Computed values

B1 Ga1 Sb2 (space group No. 160) / PET-OMat-S (machine-learned potential) / volume: 24 Å³/atom
As2 Bi3 Ca3 P1 S3 (space group No. 8) / DFT-HSE06 / volume: 25 Å³/atom